zinc blende SiGe [F-43m, no. 216], P_Ge–F_i pair, an ordered alloy, charge 0, C3v symmetry / HSE06 at r2SCAN's lattice / length of the F–Si bond at the defect center in a supercell of 64 lattice sites with single-k-point sampling 1.762 Å / average P–Si bond length (3 bonds of the defect P, 64-site supercell, single k-point) 2.338 Å
α-quartz germanium dioxide [P3_121, no. 152], F_O–Si_Ge pair, charge +1, C1 symmetry / r²SCAN / length of the defect's F-Si bond 1.586 Å / net μ_spin 0 Bohr magnetons